Q: What does r2SCAN give for Pd2Pt2MoCr in Pmm2 (remark: doubtful: it includes the strain energy of another functional's geometry)?
A: The formation energy per atom is -0.08 eV/atom.